Calculated properties

Fe$_{5}$Sc (No. 191); MACE-MPA-0 (machine-learned potential); cell volume per atom: 13.6 Å³/atom
YInC3N6 (Cm); DFT-r2SCAN; cell volume per atom: 12.3 Å³/atom
ZrCuF$_{6}$ (No. 14); DFT-PBEsol; density: 4.006 g/cm3; ⟨d$_{NN}$⟩: 1.956 Å; a: 8.084 Å; lattice parameter b: 5.110 Å; unit-cell parameter c: 5.476 Å; angle between the a and c axes of the conventional cell: 100.0 deg
VHf$_{2}$C$_{2}$N (No. 44), same cell size and shape as Hf$_{2}$NbC$_{2}$N; DFT-HSE06; theoretical energy band gap: 0.00 eV
Ag2SiSeTe2 (Cmc21), +0.8% biaxial strain in the (100) plane; DFT-PBEsol; strain energy E$_{s}$: 0.725 meV per atom; mean in-plane stress (negative in compression): 0.545 GPa
C$_{34}$H$_{22}$S$_{4}$ (No. 12), at a pressure of 0.5 GPa; DFT (LDA); average electron effective mass: 1.74 m_e
SnCdCl$_{6}$ (No. 148); DFT-r2SCAN; G$_{Hill}$: 15.98 GPa; Hill-averaged Young's modulus: 40.31 GPa; elastic stiffness coefficient c$_{11}$: 44.19 GPa; elastic stiffness coefficient c$_{12}$: 13.14 GPa; elastic stiffness coefficient c$_{13}$: 21.22 GPa
HfTaS2Te2 (P3m1); vdW-DF (remark: doubtful: it includes the strain energy of another functional's geometry); formation enthalpy: -0.96 eV/atom